Computed values

| crystal | system | method | remark | log₁₀ of the rate coefficient in cm³ molecule⁻¹ s⁻¹ at 100 °C in the high-pressure limit | log₁₀ of the rate coefficient in cm³ molecule⁻¹ s⁻¹ at 200 °C in the high-pressure limit | log₁₀ of the rate coefficient in cm³ molecule⁻¹ s⁻¹ at 300 °C in the high-pressure limit | log₁₀ of the rate coefficient in cm³ molecule⁻¹ s⁻¹ at 400 °C in the high-pressure limit |
|---|---|---|---|---|---|---|---|
| gas-phase reaction Hf(CH3O)(MeCp)2(CH3) + SiH(NH2)3 → HfH(MeCp)2(CH3) + Si(NH2)3(OCH3) | second reactant: a molecular model of a hydride on nitride; surface modeled: silicon nitride | transition-state theory with Eckart tunneling on r²SCAN-D4//ωB97X-D3(BJ) | not checked against measurements; part of the path wasn't followed, so the barrier may be higher | -20.3 | -19.6 | -19.1 | -18.7 |
| gas-phase proton-transfer reaction NbClF₄ + HCl → NbCl₂F₃ + HF | - | transition-state theory with Eckart tunneling on CCSD(T)//ωB97X-D3(BJ) | the same calculation in ωB97M-V missed its lab check on rates; its basis overbinds saddles with such heavy atoms, so the barrier is probably too low | -17.5 | -16.7 | -16.1 | -15.6 |
| the gas-phase reaction NH3 + SiCl(OSiH3)3 → HCl + Si(NH2)(OSiH3)3 | second reactant: a molecular model of a chloride; surface modeled: silica | transition-state theory with Eckart tunneling on PW6B95-D3(BJ)//ωB97X-D3(BJ) | not checked against measurements | -19.9 | -18.7 | -17.9 | -17.3 |
| gas-phase protolysis Ti(N(CH3)2)4 + (CH3)3CNH2 → Ti((CH3)3CNH)(N(CH3)2)3 + HN(CH3)2 | - | transition-state theory with Eckart tunneling on PBE0-D3(BJ)//ωB97X-D3(BJ) | the same calculation in ωB97M-V missed its lab check on rates | -22.7 | -21.4 | -20.5 | -19.8 |
| gas-phase proton-transfer reaction Sn(CH₃)₄ + PH₃ → Sn(CH₃)₃(PH₂) + CH₄ | - | transition-state theory with Eckart tunneling on PW6B95-D3(BJ)//ωB97X-D3(BJ) | the same calculation in ωB97M-V missed its lab check on rates | -43.7 | -37.3 | -33.0 | -29.9 |
| bimolecular oxidative-addition reaction between PtCl₂(CO)₂(g) and GeH₄(g) producing PtH(GeH₃)Cl₂(CO)₂(g) | - | transition-state theory with Eckart tunneling on ωB97M-V//ωB97X-D3(BJ) | this method missed its lab check on rates; may be far slower at low pressure | -23.6 | -21.3 | -19.8 | -18.7 |
| WH(CH₃)₅ + AlH₃ → WH₂(CH₃)₄ + AlH₂(CH₃) (gas-phase ligand exchange) | - | transition-state theory with Eckart tunneling on r²SCAN-D4//ωB97X-D3(BJ) | not checked against measurements; in ωB97M-V at 300 °C it's limited by collisions, so only an upper bound; overstated, as the saddle lies below the reactants; the pair may be trapped as a complex | -9.4 | -9.3 | -9.3 | -9.2 |
| the gas-phase protolysis RuO(NH2)2F2 + NH3 → RuO(NH2)3F + HF | - | transition-state theory with Eckart tunneling on PW6B95-D3(BJ)//ωB97X-D3(BJ) (ωB97X-V for some structures) | the same calculation in ωB97M-V missed its lab check on rates | -18.5 | -17.5 | -16.9 | -16.4 |